Calculated properties

| compound | space group | case | functional | conduction-band deformation potential [eV] |
|---|---|---|---|---|
| Ag2AlBTe4 | I-4 | temperature: 900, bands: hse06, carriers: electrons, doping: 19 | strained cells' levels (r²SCAN, without spin-orbit coupling) | 5.0 |
| YInTeSe | R3m | temperature: 300, bands: hse06, carriers: electrons, doping: 19 | strained cells' levels (r²SCAN, without spin-orbit coupling) | 2.3 |
| TlCuO | P2_1/m | - | strained cells' levels (r²SCAN, without spin-orbit coupling) | 1.1 |
| HgAl2GeAs4 | I-42m | temperature: 600, bands: hse06, carriers: electrons, doping: 19 | strained cells' levels (r²SCAN, without spin-orbit coupling) | 6.7 |
| As2Te2Se | P2_1/c | temperature: 600, bands: hse06, carriers: electrons, doping: 19 | strained cells' levels (r²SCAN, without spin-orbit coupling) | 0.8 |
| KInSb4 | Pnma | temperature: 600, bands: hse06, carriers: electrons, doping: 19 | strained cells' levels (r²SCAN, without spin-orbit coupling) | 3.7 |
| beta-V2O5 | P21/m | temperature: 900, bands: hse06, carriers: electrons, doping: 19 | strained cells' levels (r²SCAN, without spin-orbit coupling) | 0.9 |
| MgHgSi2As4 | I-4 | - | strained cells' levels (r²SCAN, without spin-orbit coupling) | 5.8 |
| Lu4C3 | I-43d | temperature: 600, bands: hse06, carriers: electrons, doping: 19 | strained cells' levels (r²SCAN, without spin-orbit coupling) | 3.5 |
| wurtzite AlSb | P63mc | temperature: 900, bands: hse06, carriers: electrons, doping: 19 | strained cells' levels (r²SCAN, without spin-orbit coupling) | 4.7 |
| InGaAl2Sb4 | I-4 | temperature: 900, bands: hse06, carriers: electrons, doping: 19 | strained cells' levels (r²SCAN, without spin-orbit coupling) | 3.2 |
| Cu9Sc5Se12 | P31m | temperature: 300, bands: hse06, carriers: electrons, doping: 19 | strained cells' levels (r²SCAN, without spin-orbit coupling) | 1.0 |
| Cd2Ge2As3P | C2 | - | strained cells' levels (r²SCAN, without spin-orbit coupling) | 7.4 |
| GeSbTe | Pnna | temperature: 600, bands: hse06, carriers: electrons, doping: 19 | strained cells' levels (r²SCAN, without spin-orbit coupling) | 2.1 |
| PbCu2O2 | C2/c | temperature: 600, bands: hse06, carriers: electrons, doping: 19 | strained cells' levels (r²SCAN, without spin-orbit coupling) | 1.9 |
| trirutile zinc antimonate | - | - | strained cells' levels (r²SCAN, without spin-orbit coupling) | 10.0 |